Formula; Method; Remark; Energy of the proposed path's top above the adsorbed reactant [eV]; Energy of the proposed path's top relative to the gas-phase reactant [eV]
reaction Mo((CH3)3CN)2(N(CH3)2)2* → Mo((CH3)3CN)(N(CH3)2)2* + (CH3)3CN* on Mo(321); RPBE//rev-vdW-DF2; no saddle was found on the path; 0.60; -0.15
the reaction ZnF2* → ZnF* + F* on Ru(0001); optB88-vdW//rev-vdW-DF2; "the same calculation in rev-vdW-DF2 missed its lab check; no saddle was found on the path"; 0.23; -1.64